Calculated properties

1. trigonal Sn2LiTe3 in P-3m1: r2SCAN+rVV10 total magnetic moment per atom 0.00 μB per atom
2. rhombohedral AlZn3Mg2 in R-3m: r2SCAN meta-GGA total magnetic moment per atom 0.00 μB per atom
3. tetragonal AlMg in P4/mmm: r2SCAN+rVV10 total magnetic moment per atom 0.00 μB per atom
4. rhombohedral Ti4CN3 in R-3m: r2SCAN meta-GGA total magnetic moment per atom 0.00 μB per atom
5. tetragonal AlGaTi2 in P4/mmm: r2SCAN meta-GGA total magnetic moment per atom 0.00 μB per atom
6. Nb3SBr6Cl in Cm: r2SCAN+rVV10 total magnetic moment per atom 0.00 μB per atom
7. trigonal Ir2SrP2 in P3221: r2SCAN meta-GGA total magnetic moment per atom 0.00 μB per atom
8. ZrV3O9 in C2/c: r2SCAN meta-GGA (remark: the magnetic order is undecided) total magnetic moment per atom 0.08 μB per atom
9. orthorhombic TiZr2O6 in Pbcn: r2SCAN meta-GGA total magnetic moment per atom 0.00 μB per atom
10. monoclinic Co7Fe3 in C2/m: r2SCAN meta-GGA total magnetic moment per atom 2.20 μB per atom
11. orthorhombic WNbKO6 in Ima2: r2SCAN+rVV10 total magnetic moment per atom 0.00 μB per atom
12. double perovskite In2MnNiO6: r2SCAN+U total magnetic moment per atom 0.50 μB per atom
13. tetragonal AlRe in P4/nmm: r2SCAN meta-GGA total magnetic moment per atom 0.00 μB per atom
14. monoclinic Nb2Zr2C3 in C2/m: r2SCAN+rVV10 total magnetic moment per atom 0.00 μB per atom
15. orthorhombic potassium cuprate(III) in Cmcm: r2SCAN+U total magnetic moment per atom 0.00 μB per atom
16. monoclinic LaSeBr in P21/c: r2SCAN+rVV10 total magnetic moment per atom 0.00 μB per atom
17. orthorhombic In11Cu2Ni4La5 in Cmmm: r2SCAN meta-GGA total magnetic moment per atom 0.00 μB per atom
18. tetragonal CdAg2SiTe4 in I-4: r2SCAN meta-GGA total magnetic moment per atom 0.00 μB per atom
19. rhombohedral Zn4TeS3 in R3m: r2SCAN+rVV10 total magnetic moment per atom 0.00 μB per atom
20. orthorhombic Pd2Mg in Cmcm: r2SCAN+rVV10 total magnetic moment per atom 0.00 μB per atom
21. monoclinic In5As3S3 in Cm: r2SCAN+rVV10 total magnetic moment per atom 0.00 μB per atom
22. cubic scandium dodecaboride in Fm-3m: r2SCAN meta-GGA total magnetic moment per atom 0.00 μB per atom
23. tetragonal InAuS2 in I-42d: r2SCAN meta-GGA total magnetic moment per atom 0.00 μB per atom
24. K2SnO2 in P-1: r2SCAN+rVV10 total magnetic moment per atom 0.00 μB per atom